DFT results

Q: What does PBE0 give for wurtzite magnesium selenide?
A: The calculated energy gap is 4.28 eV.
Experiment gives MgSe (zincblende, F-43m) a band gap of 4.0 eV.

Q: What does DFT-HSE06 give for ordered Bi<sub>2</sub>Se<sub>0.5</sub>Te<sub>2.5</sub> (space group R-3m)?
A: The calculated energy gap is 0.71 eV.